Computed values

The 96 O atoms in a-InGaZnO$_{4}$ cooled at a rate of 3 × 10¹² K/s (no defects, quench #5) was studied in r2SCAN meta-GGA (remark: not checked against measurements; a learned potential made the glass), where its initial-state ΔBE(O 1s), avg. of the 3 atoms bonded to 1 In + 3 Zn vs. avg. of all O equals -0.09 eV.